| compound | system | functional | remark | longest Ta-C bond length within the adsorbate [Å] | longest Ta-Cl bond length within the adsorbate [Å] |
|---|---|---|---|---|---|
| Ta(CH3)3Cl2 adsorbed on Cl-precovered (7.9 nm⁻²) Si-terminated TaSi2(10-12) | 1.53 nm² surface supercell | rev-vdW-DF2 | the surface itself rearranges; the layer rearranges into a lower form than its reference; may include a further rebuilding of the surface | 2.16 | 2.33 |